First-principles data

compound  space group  case  functional  result
Mo₃CrC₂N₂  #156  (112̄0) facet, d_slab = 4.2 Å  r2SCAN  surface energy per unit area 3.03 J/m2
BaFe₂Si₂ (barium iron silicide)  #139  -  PET-OMat-S (machine-learned potential)  V/N 19.4 Å3/atom
Ta₂Ru₅As (tantalum ruthenium arsenide)  #55  (100) facet, d_slab = 5.4 Å  HSE06  work function φ 4.27 eV
intermetallic MgZrNi₂  #38  (010) facet, d_slab = 10.1 Å  r2SCAN  DOS within ~0.2 eV of E_F 0.729 states/eV per atom
RuO₂ (ruthenium oxide)  #136  -  optB88-vdW  DOS within ~0.4 eV of E_F 0.671 states/eV per atom
Nb₃S₄ (niobium sulfide)  #176  Sb incorporated on the Nb sublattice, on 1 of 12 sublattice sites  r2SCAN  length of lattice vector a 9.688 angstrom; unit-cell parameter c 3.438 angstrom; mean dopant–neighbour distance over the 8 closest atoms 2.852 angstrom; volume change per atom 4.634 %
NaAuC₂ (sodium gold carbide)  #123  -  r2SCAN  Voigt–Reuss–Hill shear modulus 25.32 GPa; Hill-averaged Young's modulus 65.40 GPa; polycrystalline Poisson's ratio ν (Hill average) 0.291
MgPbSn₂Te₄ (magnesium lead tin telluride)  #10  -  evGW@r²SCAN  theoretical E_gap (HOMO-LUMO) 0.128 eV
K₂Na₂ThO₄ (potassium sodium thorium oxide)  #12  -  PBEsol  lowest optical-branch frequency at the BZ center (negative for an imaginary mode) 98.50 cm^-1
UIrSi₃ (uranium iridium silicide)  #107  Pt incorporated on the Ir sublattice, on 1 of 5 sublattice sites  HISS  DOS within ~0.4 eV of E_F 0.241 states/eV per atom; spin polarization P close to the Fermi level 8.54 %; M_tot per cell 13.88 Bohr magnetons; highest spin moment of any atom 2.545 Bohr magnetons
Zr2B  R3m  -  LDA  DOS within ~0.2 eV of E_F 0.813 states/eV per atom
Fe5Si3  P63/mcm  Rh substituting for Si, 8.33% Rh  PBEsol  DOS within ~0.4 eV of E_F 0.907 states/eV per atom; spin polarization P close to the Fermi level -31.31 %; M_tot per cell 32.92 Bohr magnetons; highest spin moment of any atom 2.327 Bohr magnetons